DFT results

Calculations on *RhCl(PF3)2 + *H → *Rh(PF3)2 + *HCl on Rh(111) with rev-vdW-DF2 (remark: this method missed its lab check; probably too high; only an estimate, as no saddle converged) yield a reaction barrier referenced to the separately adsorbed reactants of 1.47 eV. Calculations on the reaction Ru(C6H6)(chd)* + O* → Ru(C6H6)* + cyclo[CH(O)CH2CH2CHCHCH]* on Ru(0001) precovered with 5.0 O per nm² (1.59 nm² cell, chd: 1,3-cyclohexadiene) with RPBE//rev-vdW-DF2 (remark: only an estimate, as no saddle converged) yield a reaction barrier referenced to the separately adsorbed reactants of 4.45 eV. Calculations on the reaction MoCp(CO)2(NO)* + O* → Mo(cyclo[CCHCHCHCH])(CO)2(NO)* + OH* on Mo(111) with rev-vdW-DF2 (remark: this method missed its lab check; further bonds break past the saddle) yield a reaction barrier referenced to the separately adsorbed reactants of 1.20 eV. Calculations on the reaction SiH4* + F* → SiH3* + HF* on Si-terminated tetragonal MoSi2(112) with r2SCAN+rVV10//rev-vdW-DF2 (remark: the same calculation in rev-vdW-DF2 missed its lab check) yield a reaction barrier referenced to the separately adsorbed reactants of 2.02 eV. With rev-vdW-DF2, we obtain for the reaction Ir(acac)3* + H* → Ir(acac)2* + Hacac* on Si-terminated IrSi(011) (axes b < a < c) (Hacac: acetylacetone (enol), acac: acetylacetonate) (remark: this method missed its lab check; only an estimate, as no saddle converged) a reaction barrier referenced to the separately adsorbed reactants of 1.94 eV. Calculations on the reaction Ni(iPr-amd)* + H* → Ni* + HiPr-amd* on Ni-terminated δ-Ni2Si(100) (axes b < a < c) (HiPr-amd: N,N'-diisopropylacetamidine, iPr-amd: N,N'-diisopropylacetamidinate) with RPBE//rev-vdW-DF2 (remark: the saddle is only one stage's, and another may be higher; DFT didn't follow the whole path) yield a reaction barrier referenced to the separately adsorbed reactants of 0.68 eV. Calculations on the reaction Ta(N(CH3)2)4N* + H* → Ta(N(CH3)2)3N* + HN(CH3)2* on N-terminated ε-TaN(10-11) with optB88-vdW//rev-vdW-DF2 (remark: the same calculation in rev-vdW-DF2 missed its lab check) yield a reaction barrier referenced to the separately adsorbed reactants of 2.24 eV. With r2SCAN+rVV10//rev-vdW-DF2, we obtain for Ir(acac)2* + H* → Ir(acac)* + Hacac* on Ir(111) (Hacac: acetylacetone (enol), acac: acetylacetonate) (remark: the same calculation in rev-vdW-DF2 missed its lab check; the saddle is only one stage's, and another may be higher; the barrier may be too low, as DFT didn't follow the whole path; DFT didn't follow the whole path) a reaction barrier referenced to the separately adsorbed reactants of 1.10 eV. With optB88-vdW//rev-vdW-DF2, we obtain for the reaction Si2H6* + Cl* → SiH3SiH2* + HCl* on Ru/Si-terminated CsCl-type RuSi(110) (remark: the same calculation in rev-vdW-DF2 missed its lab check; an adsorbate has partly split; the top lies below the separated reactants or products) a reaction barrier referenced to the separately adsorbed reactants of 0.75 eV. With optB88-vdW//rev-vdW-DF2, we obtain for the reaction N2H4* + Cl* → NH2NH* + HCl* on W(110) (remark: the same calculation in rev-vdW-DF2 missed its lab check) a reaction barrier referenced to the separately adsorbed reactants of 1.51 eV. With rev-vdW-DF2, we obtain for *CH2CHCH2 + *O → *CH2CHCH + *OH on Co(0001) (remark: this method missed its lab check) a reaction barrier referenced to the separately adsorbed reactants of 1.13 eV. Calculations on the reaction WOF4* + SiCl3* → WOF3* + SiCl3F* on Si-terminated tetragonal WSi2(112) with rev-vdW-DF2 (remark: this method missed its lab check; further bonds break past the saddle) yield a reaction barrier referenced to the separately adsorbed reactants of 0.81 eV.